crystal; space group; theory; calculated direct band gap [eV]; calculated SOC-corrected band gap [eV]; calculated smallest same-k valence-to-conduction gap with SOC [eV]
NaBa3AuO6; R-3c; HSE; 3.56; 3.59; 3.59